DFT results

We ran MACE-MPA-0 (machine-learned potential) on Ga5AlB2N8 (P3m1, trigonal) (at 6 GPa) and found that its volume is 9.8 A^3/atom.
We ran PBEsol on PdPt5B2 (Immm, orthorhombic) (on the lattice of PdNi5B2) and found that its Debye temperature Θ_D from the average sound velocity is 371.7 K.
We ran PBEsol on NaAgZnSnS4 (I-4, tetragonal) (+1% biaxial strain in the (100) plane) and found that its E_strain is 0.579 meV/atom and its avg. in-plane stress (+ = tension) is 0.428 GPa.
We ran LDA on Nb6FeBi2 (P-62m) (-1.5% biaxial strain in the (11-20) plane) and found that its density of electronic states g(E) within roughly 0.2 eV on either side of the Fermi level is 0.783 states/eV per atom.
When C7H10O5 (P21, monoclinic) (at 1 GPa) is calculated with DD-RSH-CAM, the calculated minimum vertical band gap is 9.595 eV.
When CdSiN2 (P-6m2, hexagonal) (on the lattice of ZnSiN2) is calculated with r2SCAN+D3(BJ), the avg. NN distance r_NN is 1.802 Å and the average Cd-site bond length (3 nearest neighbors) is 1.802 Å.
When Cd4Be3S6Se (R3m, rhombohedral) is calculated with r2SCAN, the a-axis lattice constant is 3.854 Å, the unit-cell edge length c is 68.36 Å, the crystallographic density D_x is 4.237 g/cm3 and the avg. NN distance r_NN is 2.302 Å.
We ran HSE06 on In2Al2SbAs3 (P3m1, trigonal) and found that its calculated bandgap energy is 0.81 eV.
We ran r2SCAN on CuCd2ScTe4 (Ama2, orthorhombic) and found that its electron band mass is 0.98 m_0.
We ran vdW-DF3-opt1 on Sc4PtAuAg6 (I4mm, tetragonal) and found that its volume is 17.9 A^3/atom.
When Ti5S2Se4Te4 (P3m1, trigonal) is calculated with rev-vdW-DF2, the density of electronic states g(E) within roughly 0.4 eV on either side of the Fermi level is 0.502 states/eV per atom.
We ran PET-OMat-S (machine-learned potential) on AgPtAu6 (I4/mmm) (+1.5% biaxial strain in the (110) plane) and found that its E_strain is 1.390 meV/atom and its avg. in-plane stress (+ = tension) is 0.940 GPa.
We ran PBEsol on Sr2LuInTe4 (Imma) (C2/m order with 62% unlike pairs) and found that its density of electronic states g(E) within roughly 0.4 eV on either side of the Fermi level is 0.223 states/eV per atom and its total energy minus that of the P2/m configuration in which 46% of pairs are unlike is -8.705 meV/atom.
We ran HSE06 on BeCu2PbTe4 (C2, monoclinic) and found that its calculated bandgap energy is 0.00 eV.
When TiCo2RuSi5 (P3m1) is calculated with PBEsol, the volume is 13.9 A^3/atom.
We ran HSEsol on MoWC2 (P-6m2) and found that its volume is 10.1 A^3/atom.